Calculated properties

The (112) surface of CaPd2Si2 [I4/mmm] (sites: 1) was studied in RPA, on RPBE's structures, where its E_ads(O) from the RPA equals -0.86 eV.